Simulation summary

* intermetallic Pd₂Au₂Zn [I4/mmm]: r²SCAN bulk modulus 161 GPa
* Ti2PbC [P63/mmc]: r²SCAN bulk modulus 129 GPa
* olivine-type MgLiAsO₄: r²SCAN bulk modulus 88 GPa
* LaHf2F11 [Ibam]: r²SCAN bulk modulus 87 GPa
* InVSe2 [P-6m2]: r²SCAN bulk modulus 42 GPa
* La4SbAs3 [Pmmm]: r²SCAN+rVV10 bulk modulus 67 GPa
* Ni₃Al₉Si (nickel aluminum silicide) [P6₃/mmc]: r²SCAN bulk modulus 125 GPa
* BaCu₂Se₂ (barium copper selenide) [Pnma]: r²SCAN bulk modulus 64 GPa